| crystal | system | theory | remark | ¹⁴N isotropic hyperfine coupling constant [MHz] | ¹⁴N anisotropic hyperfine constant b (A∥ = a + 2b) [MHz] |
|---|---|---|---|---|---|
| aluminum nitride (AlN) | Ca-Zr pair (Ca_{Al}–Zr_{Al}), charge -1, spin 1/2, about Cs symmetry, nucleus: N with 4 Al at 1.92 to 1.95 Å and 1 Zr at 2.73 Å, 2.73 Å from the atom with the most spin | DFT-HSE06 | rough, as it's sensitive to the k-mesh | 3.02 | 0.75 |